Simulation summary

ZrSrBaO$_4$ in I4mm / DFT (r2SCAN) / calculated minimum direct band gap: 3.82 eV
CsF$_3$ in Pnnm / B3LYP / calculated minimum direct band gap: 4.80 eV / mass density: 2.93 g/cm^3
NaCuTe in P4/nmm / hybrid DFT (HSE06) / calculated minimum direct band gap: 1.68 eV
SnHgCs$_2$ in P3$_1$21 / hybrid DFT (HSE06) / calculated minimum direct band gap: 0.79 eV